Computed values

CdSiAsP (I212121); vdW-DF-cx (remark: doubtful: it includes the strain energy of another functional's geometry); ΔE_mix vs. I-42d CdSiP2 and I-42d CdSiAs2: 6.870 meV atom⁻¹
monoclinic ordered CdSiAs1.5P0.5 (C2); HISS (remark: doubtful: it includes the strain energy of another functional's geometry); ΔE_mix vs. I-42d CdSiP2 and I-42d CdSiAs2: 3.372 meV atom⁻¹